{"formula": "tetragonal LaOCl (001) contacted by α-Ta (110)", "xc": "r2SCAN+rVV10 with HSE06 band edges", "remark": "this method failed a lab check: a barrier's change between two metals on one substrate", "electron barrier [eV]": 1.35, "hole barrier [eV]": 4.25}
{"formula": "orthorhombic Sr2Sn (001) contacted by tetragonal YSi2 (001)", "xc": "r2SCAN+rVV10 with HSE06 band edges", "remark": "this method failed a lab check: a barrier's change between two metals on one substrate", "electron barrier [eV]": 0.511, "hole barrier [eV]": 0.0165}